Simulation summary

Calculations on amorphous Ti36Al24C40 (melt-quenched) with DFT (PBEsol) (remark: some light atoms bonded to each other; not fully relaxed; a learned potential made the glass) yield a DOS at the Fermi level of 0.41 states/(eV atom).

With r2SCAN meta-GGA, we obtain for an isolated 0.82 nm thick (11$\bar{2}$0) slab of Cu$_2$Al$_3$ (P$\bar{3}$m1, No. 164) (4-layer slab) a N(E$_F$) of 0.254 states/(eV atom).

With r2SCAN on PBEsol geometries, we obtain for germanium atoms randomly occupying copper lattice sites in Cu (Fm$\bar{3}$m, No. 225) (concentration of 2.9 per 100 host sites) a N(E$_F$) of 0.29 states/(eV atom).

With RPBE on rescaled r2SCAN geometries, we obtain for a freestanding [2$\bar{1}$$\bar{1}$0]-oriented nanowire, 1.35 nm in diameter, of Al$_3$Ir (P6$_3$/mmc, No. 194) (40 atoms per unit cell, composition Al$_{30}$Ir$_{10}$) a N(E$_F$) of 0.361 states/(eV atom).